DFT results

Q: What does rev-vdW-DF2 give for Ga4SeTe5 (Cm) (at 4 GPa)?
A: The volume is 24.7 Å³ per atom.

Task: estimate the LAK result for Sr2BiTaO6 (R-3).
Answer: formation energy -2.82 eV per atom

Q: What does PET-OMat-S (machine-learned potential) give for C15 Au2Pb (biaxially strained by -2% in the (001) plane)?
A: The energy relative to the unstrained cell is 1.524 meV/atom and the mean in-plane stress, positive in tension is -0.644 GPa.

Task: estimate the PET-OMat-S (machine-learned potential) result for MgCoO2 (P3m1).
Answer: volume 12.3 Å³ per atom

Q: What does DFT (PBE) give for Mg8S7Se (P3m1)?
A: The volume is 23.5 Å³ per atom.

Task: estimate the DFT (PBE) result for ZnSiN2 (P3m1) (at 4.5 GPa).
Answer: computed smallest direct gap 0.736 eV

Measurements on Al0.25Ga0.75N (alloy) find an optical gap of 4.2 eV (film, nanostructure, 10 K, approximate absorption edge, waveguide layer in GaN quantum dot heterostructure, photoluminescence excitation).
Q: What does DFT (PBE) give for Ga3AlN4 (Cm)?
A: The computed band gap is 2.23 eV.

Q: What does PBE+D3(BJ) give for Al4S3Se3 (P2/m) (+1.5% strain along [100], no Poisson relaxation)?
A: The mean electron effective mass is 0.29 electron masses.

Task: estimate the vdW-DF-C09 result for CdCl2-type NiCl2 (biaxially strained by -3% in the (0001) plane) (remark: doubtful).
Answer: mean electron effective mass 1.35 electron masses

Task: estimate the vdW-DF-C09 result for LiBiPb2O6 (R3) (-1.5% biaxial strain in the (0001) plane).
Answer: volume 14.0 Å³ per atom

Task: estimate the HSE06@PBE result for BeZn2S2Se (Imm2).
Answer: computed smallest direct gap 3.792 eV

Task: estimate the r2SCAN meta-GGA result for Ga7PSb6 (R3m).
Answer: computed band gap 0.00 eV

Task: estimate the PBE+D3(BJ) result for SnHgSe2 (Cm) (remark: doubtful: the gap is so narrow that the bands may be crossed or inverted).
Answer: computed smallest direct gap 0.407 eV

Q: What does SevenNet-l3i5+D3(BJ) (machine-learned potential) give for K2Na2OI2 (I4/mmm) (at 4 GPa)?
A: The volume is 25.9 Å³ per atom.

Task: estimate the PET-OMat-S (machine-learned potential) result for ZnAg6Cl8 (Fm-3m).
Answer: lowest optical phonon at the zone centre (negative if imaginary) 28.23 cm⁻¹

Q: What does AM05 give for Fe2PBr (R-3m)?
A: The mean Fermi velocity is 1.401 10⁵ m/s and the largest spin moment on one atom is 1.016 μB.

Q: What does DFT (PBEsol) give for ScRh6C2S2 (Pm) (biaxially strained by +1% in the (100) plane)?
A: The computed band gap is 0.00 eV.

Q: What does DFT (PBE) give for Cd2ZnS3 (Imm2)?
A: The mean electron effective mass is 0.13 electron masses.

Q: What does PET-OMat-S (machine-learned potential) give for rorisite (CaFCl) (P4/nmm)?
A: The lowest optical phonon at the zone centre (negative if imaginary) is 123.6 cm⁻¹.

Experimentally, unstrained MnTe (NiAs type, P63/mmc) has a band gap of 1.3 eV (bulk crystal).
Q: What does r2SCAN meta-GGA give for α-MnTe (P63/mmc) (-1.5% uniaxial strain along [0001])?
A: The computed band gap is 0.72 eV.

Task: estimate the DFT-LDA result for NaY2FeO6 (R-3) (-1.5% uniaxial strain along [0001]).
Answer: net magnetic moment 0.30 μB per atom

Q: What does DFT (PBE) give for Ba2PbSn3O9 (P4/mmm) (uniaxial strain ∥ [100]: +3%)?
A: The mean electron effective mass is 0.18 electron masses.

Task: estimate the PBE+D3(BJ) result for Hf5S6Se4 (Cm) (biaxially strained by -1% in the (001) plane).
Answer: lattice constant a 31.21 Å, lattice constant b 3.613 Å, lattice constant c 5.950 Å, density 6.934 g/cm³, mean distance to the nearest neighbour 2.559 Å and shortest distance from Hf to its first shell of neighbours 2.522 Å

Q: What does Stillinger-Weber (force field) give for CdHgZnTe3 (P3m1) (biaxially strained by -1.2% in the (0001) plane)?
A: The volume is 31.4 Å³ per atom.

Q: What does SevenNet-l3i5 (machine-learned potential) give for MgZnAl4O8 (Cm) (remark: without LO-TO splitting)?
A: The highest zone-center phonon frequency is 746 cm⁻¹.

Q: What does DFT-LDA give for ScP (Fm-3m) (at 16 GPa)?
A: The density of states within about 0.2 eV of the Fermi level is 0.137 states/eV per atom.

Task: estimate the GFN1-xTB (tight binding) result for InGaAlP3 (P3m1) ((0001) in-plane biaxial strain of +3%, no out-of-plane cell relaxation).
Answer: energy relative to the unstrained cell 19.85 meV/atom and mean in-plane stress, positive in tension 4.292 GPa

Task: estimate the PET-OMat-S (machine-learned potential) result for PtNiCu2 (C2/m) (at 4.5 GPa).
Answer: volume 12.3 Å³ per atom

Q: What does DFT (PBEsol) give for K2ScCuI6 (Fm-3m)?
A: The volume is 36.1 Å³ per atom.

Task: estimate the PET-OMAD-S (machine-learned potential) result for CdZnSeTe (P3m1).
Answer: lowest optical phonon at the zone centre (negative if imaginary) 34.36 cm⁻¹

Task: estimate the DFT (PBEsol) result for Pt4Ni4Pd3Si5 (Pm).
Answer: computed band gap 0.00 eV

Q: What does PBE+U give for BaLaMnO4 (Aem2)?
A: The computed gap between filled and empty bands at the mesh's k-points, which can be wider than the band gap (0 if under 0.1 eV) is 0.00 eV.